First-principles data

- monoclinic hafnium dioxide (space group P21/c, monoclinic), substitutional Si impurity at the Hf site paired with a substitutional Sn impurity at the Hf site, charge +1, C1 symmetry: HSE06 at r2SCAN's lattice average distance between the defect Si atom and 4 neighboring O atoms 1.652 Å
- B4 zinc monoxide, substitutional Si impurity at the Zn site, charge +2, C3v symmetry: PBEsol at r2SCAN's lattice average distance between the defect Si atom and 4 neighboring O atoms 1.675 Å